Simulation summary

compound & space group & case & method & remark & result \\
\hline
beta′-AgZn & Pm-3m & +1% uniaxial strain along [111] & PET-OMat-S (machine-learned potential) & - & strain energy 0.640 meV atom⁻¹; uniaxial stress σ (positive in tension) 1.248 GPa \\
Pb4SnSe5 & R-3m & -1% biaxial strain in the (0001) plane & GFN1-xTB (tight binding) & - & strain energy 1.370 meV atom⁻¹; mean in-plane normal stress in the tension-positive convention -0.870 GPa \\
NbW2MoSe8 & Pmm2 & -3.6% uniaxial strain along [001] & GFN1-xTB (tight binding) & - & strain energy 11.33 meV atom⁻¹; uniaxial stress σ (positive in tension) -5.456 GPa \\
Nb2Co3Ag & R-3m & -1.5% uniaxial strain along [1-100], other dimensions held & MACE-MPA-0 (machine-learned potential) & - & strain energy 3.292 meV atom⁻¹; uniaxial stress σ (positive in tension) -5.125 GPa \\
Sc2InGaN4 & I4/mmm & +1.5% biaxial strain in the (001) plane & MACE-MPA-0 (machine-learned potential) & - & strain energy 5.126 meV atom⁻¹; mean in-plane normal stress in the tension-positive convention 4.592 GPa \\
WMoN2 & Cc & -3% biaxial strain in the (001) plane & r²SCAN & doubtful & strain energy 32.25 meV atom⁻¹ \\
rutile SnO2 & P42/mnm & +2% biaxial strain in the (001) plane, other dimensions held & rigid-ion Morse (force field) & - & strain energy 13.81 meV atom⁻¹; mean in-plane normal stress in the tension-positive convention 8.766 GPa \\
HfO2 & Pbca & +0.8% biaxial strain in the (001) plane & PBE & doubtful & strain energy 1.851 meV atom⁻¹ \\
WMoS4 & P-6m2 & +2.25% biaxial strain in the (0001) plane, other dimensions held & optB88-vdW & - & strain energy 15.35 meV atom⁻¹; mean in-plane normal stress in the tension-positive convention 5.677 GPa \\
Ti3NbN4 & P4/mmm & +2.4% uniaxial strain along [110], other dimensions held & PBE & doubtful & strain energy 9.543 meV atom⁻¹ \\
Cd5HgZn2Se8 & P3m1 & -2% uniaxial strain along [0001] & SevenNet-l3i5+D3(BJ) (machine-learned potential) & - & strain energy 1.936 meV atom⁻¹; uniaxial stress σ (positive in tension) -1.115 GPa \\
WTe2 (tungsten(IV) telluride) & - & 2D sheet, +1.6% biaxial strain in its plane & Stillinger-Weber (force field) & - & strain energy 5.913 meV atom⁻¹; mean normal membrane stress (tension positive) 1.556 N/m \\